Computed values

Within r2SCAN+rVV10, InY4S2 in Cmcm is found to have a plasma frequency of 2.56 eV, a rms Fermi velocity of 3.23 ×10⁵ m/s, a resistivity times mean free path of 25.5 ×10⁻¹⁶ Ω m², a lowest plasma frequency of 1.72 eV, a highest plasma frequency of 3.19 eV and a resistivity times mean free path along best axis of 17.0 ×10⁻¹⁶ Ω m².
ZrYBa2O6 in Fm-3m was studied in DFT-r2SCAN, where its states at the Fermi level per eV per atom of its element (Ba 5d) equals 0.045, its states at the Fermi level per eV per atom of its element (Y 4d) equals 0.020, its states at the Fermi level per eV per atom of its element (Zr 4d) equals 0.012 and its states at the Fermi level per eV per atom of its element (O 2p) equals 0.80.
Sn2Bi2Te5 in P-3m1 was studied in r2SCAN+rVV10, where its bulk over shear modulus equals 1.54, its longitudinal sound speed equals 3.00 km/s, its transverse sound speed equals 1.77 km/s, its mean sound speed equals 1.96 km/s, its Debye temperature equals 181 K and its minimum lattice thermal conductivity equals 0.35 W/(m K).
NiBa in R-3m was studied in r2SCAN+rVV10, where its electrons outside the atoms per formula unit equals 0.02.